Calculated properties

pristine bixbyite-type In2O3(111), surface In atom (bonded to 5 O, and to Cl of the adsorbate; 0.8 Å below the adsorbate-free surface's top heavy atom; one of 2 alike) beside reacted SiCl4 (split into Cl3Si (on O) and Cl (on In)), areal coverage of 0.56 per square nanometer | HSE06 ΔSCF on r²SCAN+rVV10 geometries (remark: its lab check passed, but had no case like this; other products may be lower) | core-level In 3d5/2 binding-energy shift (relative to the substrate's own line) -0.05 eV
OH-covered Al-terminated Ni2Al3(10-11), cell cross-section 1.21 nm^2 | rev-vdW-DF2 (remark: not checked against measurements; the surface itself rearranges; at best metastable in rev-vdW-DF2) | mean formation energy per adsorbate (14.1 per nm², against H2O(g) and H2(g)) -1.54 eV | mean formation energy per adsorbate (14.9 per nm², against H2O(g) and H2(g)) -1.50 eV | mean formation energy per adsorbate (16.5 per nm², against H2O(g) and H2(g)) -1.41 eV | mean formation energy per adsorbate (17.4 per nm², against H2O(g) and H2(g)) -1.33 eV
amorphous In-Ga-Zn-O (In:Ga:Zn = 1:1:2), Zn atom (bonded to 4 O; 2.85 Å from the defect) at an O vacancy holding two H (charge +2; as one H on metal and a hydroxyl; the missing O was bonded to 1 In, 1 Ga and 2 Zn; nearest metals Zn at 2.0 Å, Zn at 2.0 Å, In at 2.2 Å, Ga at 2.4 Å and Zn at 3.4 Å) | r2SCAN (remark: such values missed their lab check; a learned potential made the glass) | quadrupole coupling C_Q of ⁶⁷Zn 30.7 MHz | field-gradient asymmetry η 0.75
polar orthorhombic HfO2 (Pca21), complex formed by a Sr substitutional on Hf and a Sr substitutional on Hf, charge -1, spin 1/2, about C1 symmetry, nucleus: Sr with 8 O at 2.33 to 2.96 Å, part of the defect, 2.33 Å from the atom with the most spin | PBEsol on HSE06 geometries (remark: the electron may be partly the host's own; the isotropic part lacks core polarization) | isotropic ⁸⁷Sr hyperfine coupling a -13.4 MHz | axial ⁸⁷Sr hyperfine coupling b (A∥ = a + 2b) -6.89 MHz
Mo2C (Pbcn), O trapped at a vacancy of Mo | RPBE on rescaled r²SCAN geometries (remark: not checked against measurements; the lowest interstitial has a host atom off its site, which may take a high barrier to reach; in the undisturbed crystal it would dissolve less, bind to vacancies more strongly and perhaps move faster; a lower form may have been missed) | log10 of the vacancies per host atom needed to trap half of the O (100 °C) -15.8 | log10 of the vacancies per host atom needed to trap half of the O (400 °C) -8.9 | log10 of the vacancies per host atom needed to trap half of the O (800 °C) -5.7
α-cristobalite SiO2(101) with a single-silanol density of 4.9 nm⁻², reaction O-H* + SiH3(NsBu2) → O-SiH2(NsBu2)* + H2 (first ligand exchange; NsBu2 = di-sec-butylamido), slab area 1.63 nm² per cell | HSE06-D3(BJ)//r²SCAN+rVV10 with a ωB97M-V cluster correction (remark: r2SCAN+rVV10 missed its lab check on barriers) | activation barrier (from the adsorbed state) 1.65 eV | transition-state energy (relative to the separated reactants) 0.86 eV | reverse barrier (from the adsorbed products) 2.48 eV | overall barrier (largest rise from any state to a later one, desorption included) 1.65 eV
gas-phase ion-pair dissociation e⁻ + SbCl2(NiPr2) → SbCl(NiPr2)⁺ + Cl⁻ + e⁻ | PBE0-D3(BJ)//ωB97X-D3(BJ) (remark: not checked against measurements) | thermochemical threshold energy at 0 K 6.57 eV
alpha-Al2O3 (R-3c), complex formed by a Hf substitutional on Al and a Si substitutional on Al, charge +1, spin 1/2, about C3 symmetry, nucleus: Al with 6 O at 1.80 to 2.10 Å, 2.94 Å from the atom with the most spin, mean of 3 alike | r²SCAN on HSE06 geometries (remark: this charge is never the stable one) | quadrupole coupling eQVzz/h of ²⁷Al -5.00 MHz | net spin on the atom (in its Voronoi cell) 0.000 electrons
4H-SiC(11-20) with hydrogen surface termination, reaction CH4(g) + H* → CH3* + H2(g) (exchange with a surface group; the two bonds swap partners) at a surface Si atom, slab area 1.07 nm² per cell | r²SCAN+rVV10 (remark: its k-points omit Γ, so the gap may be too wide) | lowest unoccupied level of the slab (after the step, with any gaseous product gone, relative to vacuum) -1.54 eV
amorphous In-Ga-Zn oxide (In:Ga:Zn = 2:1:3), O atom (bonded to 2 In and 1 Ga; to 2 In, 1 Ga and 1 Zn without the defect; 3.06 Å from the defect) at interstitial H (charge -1; as a hydroxyl; nearest metals Zn at 2.5 Å, Ga at 2.7 Å, Zn at 2.7 Å, In at 2.9 Å and In at 2.9 Å) | HSE06 on r²SCAN geometries (remark: such values missed their lab check; a learned potential made the glass; it may ionize in a larger cell; metals trap two of the electrons, and in HSE06 such forms are almost never as stable as charge +1; includes a lasting rearrangement of the glass) | quadrupole coupling C_Q of ¹⁷O 4.41 MHz
Al2O3 (amorphous) contacted on both sides by TaN(001), Ta atom (bonded to 6 N at 2.05 to 2.29 Å and 2 Ta at 2.74 to 2.79 Å; 4.2 Å into the electrode from the electrode's outer plane) in a stack | r²SCAN ΔSCF (remark: atoms' shifts narrowly missed their lab check; one small model of the interface; the stack has a lower, rebuilt form) | difference of the Ta 4f binding energy from that of gaseous TaF5 (the solid's counted from the Fermi level, and the gas's from the vacuum level) -12.24 eV | core-level Ta 4f binding-energy shift (relative to the mean line inside the electrode) -0.47 eV
amorphous In-Ga-Zn oxide (In:Ga:Zn = 4:1:1), O atom (bonded to 3 In and 1 Zn; 3.64 Å from the defect) at an O vacancy (charge +2; the missing O was bonded to 4 In; nearest metals In at 2.2 Å, In at 2.5 Å, In at 2.5 Å, In at 2.6 Å and In at 3.1 Å) | r2SCAN (remark: not checked against measurements; a learned potential made the glass; without the cell's charged background, about 0.2 eV higher per unit of positive charge; with the core hole its sign may differ) | initial-state O 1s binding-energy shift (relative to its element's mean in the defect-free film) 0.20 eV | initial-state O 1s binding-energy shift (relative to the same atom without the defect) 0.29 eV